First-principles data

According to DFT (r2SCAN), Ni_Zr in PZT 50/50 in R3m, #160 (remark: this charge state isn't settled) has a Bader charge of the Ni atom in charge state +6 of 1.57 e, a Bader charge of the Ni atom in charge state 0 of 1.55 e, a Bader charge of the Ni atom in charge state -2 of 1.29 e and a Bader charge of the Ni atom in charge state -4 of 0.46 e.
At the r2SCAN+rVV10 level, a top Ni atom (originally bonded to 5 F) carrying 1 OCH3 (the surface has 1 F fewer) on NiF2(110) surface (1.20 nm² slab cell) shows a Bader charge of the Ni atom of 1.43 e, a Q_Bader(ligands, total) of -0.56 e, an outward displacement of the Ni atom of 0.00 Å, a minimum Ni-surface bond length of 1.95 Å and a no. of Ni-surface bonds left of 4.